Computed values

Within r2SCAN meta-GGA, tetragonal Be1 Cu2 S4 Si1 (I-42m, #121) is found to have an energy of formation of -0.70 eV/atom.

tetragonal Br1 Cl2 In1 Rb2 (I4/mmm, #139) was studied in optB86b-vdW, where its energy of formation equals -1.65 eV/atom.

Within r2SCAN meta-GGA, tetragonal B1 Nb1 O4 (I4$_1$/amd, #141) is found to have a calculated Kane energy of the transition across the least direct gap of 0.06 eV.

trigonal zinc bromide (ZnBr$_2$) (P3$_1$21, #152) was studied in r2SCAN meta-GGA, where its highest zone-centre line's slope with pressure equals 5.88 cm⁻¹ per GPa, its highest zone-centre line's Grüneisen parameter equals 0.27, its highest Raman-active line's slope with pressure equals 5.88 cm⁻¹ per GPa, its least Grüneisen parameter of a zone-centre line above 50 cm⁻¹ equals 0.05, its bulk modulus under hydrostatic pressure equals 10 GPa and its highest vibration at Γ, without the longitudinal shift equals 227 cm⁻¹.

monoclinic tellurium dioxide (TeO$_2$) (P2$_1$/c, #14) (temperature: 300, bands: hse06, carriers: holes, doping: 19) was studied in perturbation theory (r2SCAN), where its electronic permittivity, as AMSET was given it equals 4.5.

Within r2SCAN meta-GGA, orthorhombic C1 F1 N2 Sc1 (Pmmm, #47) is found to have a density of 2.42 g/cm³, an energy above competing phases of 20 meV/atom and a cohesive energy of 6.17 eV/atom.

tetragonal Ga1 Hg1 In1 S4 (I-4, #82) was studied in r2SCAN+rVV10, where its volume equals 23.6 Å³/atom.

Within HSE06 hybrid DFT, triclinic Br5 Cl3 Ta1 Tl1 (P1, #1) is found to have a calculated least direct gap of 2.71 eV and a calculated band gap with spin-orbit coupling of 2.56 eV.

Within DFT (PBEsol), hexagonal Ca1 Pt1 (P6$_3$/mmc, #194) is found to have a logarithmic mean energy of the phonons that couple of 9.8 meV and a product of λ and the phonons' mean square energy of 29 meV².

hexagonal Au4 Cs1 Th1 (P6/mmm, #191) (wavelength: 633, thickness: 10) was studied in r2SCAN, for the best-conducting or the mean polarisation, where its energy of the lowest plasmon for the best-conducting or the mean polarisation equals 8.34 eV.

Within r2SCAN meta-GGA, β-silver iodide is found to have a calculated band gap of 1.86 eV. As measured, it has a band gap of 2.8 eV (wurtzite, 300 K).

monoclinic F3 Li1 Na2 (C2/m, #12) was studied in DFT (PBEsol), where its static permittivity equals 10.0.

Within r2SCAN meta-GGA, tetragonal Ge2 Ho2 In1 (P4/mbm, #127) is found to have an energy of formation of -0.79 eV/atom.

cubic thorium(IV) phosphide (Th$_3$P$_4$) (I-43d, #220) was studied in r2SCAN meta-GGA, where its lattice thermal conductivity along c at 600 K by the Boltzmann equation in r2SCAN equals 2.18 W/(m K).

Within r2SCAN+rVV10, cubic Cd1 Te1 Zr2 (Fm-3m, #225) is found to have a share of sunlight that a flat surface absorbs of 28 %, a plasmonic quality −ε1/ε2 at 633 nm of 1.13, a reflectance at 633 nm of 75 %, a transmittance of daylight through a film 10 nm thick of 30 % and a contrast of the reflectance between polarisations at 633 nm of 0 points.

Within r2SCAN meta-GGA, Tl2Te3 (Cc) is found to have an electronic permittivity of 18.29.